Computed values

Calculations on the Ca-Pt-Zn compound Ca3PtZn2 in Pnma with r²SCAN yield a states at the Fermi level of 0.63 per eV per atom.
With r²SCAN, we obtain for the Ba-Mg-Zn compound BaMg5Zn2 in Immm a states at the Fermi level of 0.48 per eV per atom.
Calculations on La3RuSb (lanthanum ruthenium antimonide) in Pnma with r2SCAN+rVV10 yield a states at the Fermi level of 0.62 per eV per atom.
Calculations on the Y-Zn-In-Al compound Y2ZnInAl in P21/m with r²SCAN yield a states at the Fermi level of 0.53 per eV per atom.